DFT results

Formula & Symmetry & Case & Method & Remark & Result & observed \\
\hline
PtPd2Te6 & R-3 & (10-10) surface, 8.1 Å film & DFT-LDA & - & density of states within about 0.2 eV of the Fermi level 0.563 states/eV per atom & - \\
InAl4P2As3 & Imm2 & (100) surface, 6.0 Å film & HSE & - & mean distance to the nearest neighbour 2.422 Å; distance between the film's outermost nuclei 4.721 Å; shortest distance between two atoms 2.349 Å & - \\
TiTaAl4 & Cmcm & Sc substituting for Ti, 1 in 6 & r²SCAN & - & substitution energy -0.04 eV & - \\
BaTiS4 & C2/c & (001) surface, 5.6 Å film & HSE & - & calculated band gap 2.60 eV & - \\
Zr6Ti12O (zirconium titanium oxide) & R-3m & (11-20) slab, 9.0 Å film & HISS & - & work function 3.19 eV & - \\
ZrTi5N (zirconium titanium nitride) & Cm & - & PET-OMat-S (machine-learned potential) & - & volume 16.3 Å³ per atom & - \\
NiSeS & P213 & - & r²SCAN & - & lattice constant a 5.764 Å; density 5.886 g/cm³; mean distance to the nearest neighbour 2.296 Å; shortest distance between two atoms 2.262 Å & - \\
Rh3Te8 & R-3 & Br substituting for Te (4-fold site), 1 in 24 & MVS & - & density of states within about 0.4 eV of the Fermi level 0.257 states/eV per atom & - \\
KHgS (potassium mercury sulfide) & C2/m & (001) slab, 7.1 Å film & r²SCAN & - & electron affinity 1.79 eV & - \\
luzonite Cu3AsS4 & - & Sn(As) defect, 1 in 4 & PET-MAD-S 1.6 (machine-learned potential) & - & substitution energy -1.15 eV & - \\
Mn-Pt compound MnPt3 & P63/mmc & (0001) slab, 4.5 Å film & r²SCAN & - & work function 5.10 eV & - \\
Hf-Mn-In compound HfMn4In & F-43m & Ta(Hf) defect, 1 in 4 & r²SCAN+rVV10 & - & density of states within about 0.4 eV of the Fermi level 0.620 states/eV per atom; spin polarisation near the Fermi level -7.77 %; net spin moment of the cell 52.48 μB; largest spin moment on one atom 3.650 μB & - \\
CdI2-type zirconium(IV) telluride & - & Ti(Zr) defect, 11.1% Ti & r²SCAN+D3(BJ) & - & lattice constant a 3.960 Å; lattice constant c 6.709 Å; mean distance from the doped site to its 6 nearest neighbours 2.805 Å; change in volume per atom -1.117 % & - \\
ScCu2InO4 (scandium copper indium oxide) & C2/m & Ti(Sc) defect, 1 in 4 & HISS & doubtful & calculated widest gap near the Fermi level 2.945 eV & - \\
Sr4Zn & I4/m & (101) surface, 7.5 Å film & BEEF-vdW & - & work function 2.64 eV & - \\
Ti3Ni2Al & P4/mmm & - & r²SCAN+rVV10 & - & calculated band gap 0.00 eV & - \\
YHf2Zr3N6 (yttrium hafnium zirconium nitride) & C2/m & (100) slab, 6.9 Å film & GGA-PBEsol & - & surface energy 1.70 J/m² & - \\
Ta3MoGa2C2 (tantalum molybdenum gallium carbide) & P3m1 & - & HSE & - & density of states within about 0.4 eV of the Fermi level 0.316 states/eV per atom & - \\
pyrite-type GeN2 & Pa-3 & Ru substituting for Ge, 1 in 16 & LDA+SOC & - & calculated widest gap near the Fermi level 1.978 eV; calculated gap between filled and empty levels 0.000 eV & - \\
BaCa2MgSe4 (barium calcium magnesium selenide) & Cmcm & Cl(Se) defect (next to 4 Ca), 1 in 16 & r²SCAN & - & substitution energy 0.37 eV & - \\
InCdLiTe2Se & P1 & - & MS-B86bl & doubtful: the cell isn't fully relaxed & volume 32.4 Å³ per atom & - \\
TaCrGe (tantalum chromium germanide) & - & (10-10) surface slab, about 12 Å thick (on the ordered crystal's own axes), with W for the outermost Ta & r²SCAN & doubtful & work function 4.60 eV & - \\
lanthanum orthoniobate & Cmc21 & - & HSE06+BSE & doubtful & binding energy of the lowest direct exciton 0.531 eV; energy of the lowest bright exciton 4.250 eV; refractive index at 589 nm with excitons 2.332 & LaNbO4 (fergusonite, C2/c): refractive index = 2.187 (single crystal, greatest principal value) \\
HfZr3Ti4As4 & Amm2 & - & GGA-PBEsol & - & density of states within about 0.4 eV of the Fermi level 0.588 states/eV per atom; shear modulus (Hill average) 76.72 GPa; Young's modulus (Hill average) 196.7 GPa; highest zone-centre vibration of the computed cell 355.5 cm⁻¹; energy of mixing from ZrTiAs and HfTiAs in the I4/mmm structure 0.359 meV/atom; Poisson's ratio (Hill average) 0.282 & - \\
CuIn2AsTe2 & I-4m2 & - & PBEsol+D3(BJ) & - & calculated band gap 0.00 eV & - \\
V-Pt compound V2Pt3 & I4/mmm & neutral C(i) defect, 25-atom cell & r²SCAN & - & largest shift of a host atom 0.231 Å & - \\
Ca10PbSb5 (calcium lead antimonide) & Amm2 & middle pair & HSE & doubtful: it includes the strain energy of another functional's geometry & interaction energy of the pair (negative for attraction) -0.033 eV & - \\
MgTiPd & P4/nmm & Ta substituting for Ti, 1 in 8 & HSE12s & - & density of states within about 0.4 eV of the Fermi level 0.463 states/eV per atom & - \\
Mg2Tl & P-62m & - & r²SCAN & - & lattice constant a 8.125 Å; lattice constant c 3.631 Å; density 6.071 g/cm³; mean distance to the nearest neighbour 2.970 Å; shortest distance between two atoms 2.931 Å & a = 8.083, c = 3.68 Å (Fe2P type, powder, Guinier X-ray diffraction); Mg2Tl (Fe2P type, P-62m): density = 6.05 g/cm³ (powder, X-ray density) \\
Ca2ZnO3 & Immm & (100) surface, 9.7 Å film & vdW-DF3-opt2 & - & calculated band gap 1.51 eV & - \\
Cu-In compound Cu2In & Cmcm & (001) slab, 6.4 Å film & HSE & doubtful: it includes the strain energy of another functional's geometry & surface energy 0.90 J/m² & - \\
Zn3Al2Te6 (zinc aluminum telluride) & R3 & - & GAM & doubtful: it includes the strain energy of another functional's geometry & formation energy -0.13 eV per atom & - \\